{"compound": "gaseous MnCl", "system": "name: manganese monochloride", "method": "B2GP-PLYP-D3(BJ)//ωB97X-D3(BJ)", "remark": "not checked against measurements", "vertical ionization potential [eV]": 7.96, "IE_ad [eV]": 7.85, "VEA [eV]": 1.27, "adiabatic electron affinity [eV]": 1.36, "first VDE of the corresponding monoanion [eV]": 1.44}
{"compound": "gaseous Mo(PF3)4", "system": "name: tetrakis(trifluorophosphine)molybdenum", "method": "binary-encounter-Bethe (BEB) theory on Hartree-Fock orbitals with an ωB97M-V threshold", "remark": "not checked against measurements; Hartree-Fock's electronic state may differ from DFT's", "σ_ion (total, electron impact, 70 eV) [Å²]": 23.1, "σ_ion (total, electron impact, 100 eV) [Å²]": 24.5, "σ_ion (total, electron impact, 200 eV) [Å²]": 22.1, "σ_ion (total, electron impact, 500 eV) [Å²]": 14.5, "σ_ion (total, electron impact, 1000 eV) [Å²]": 9.17}